formula, space group, method, computed Eg [eV]
monoclinic Ni(NH₃)₂Br₂, No. 12, r²SCAN+U+rVV10, 2.9